Sn5Ge2Si3 (R3m), -1.5% uniaxial strain along [0001]; DFT-PBE; unit cell dimension a: 4.338 Å; cell length c: 52.60 Å; ρ: 4.783 g/cm3; mean nearest-neighbour distance: 2.550 Å; minimum first-shell coordination distance d_min of Sn: 2.638 Å; longest Sn bond length in the first coordination shell: 2.854 Å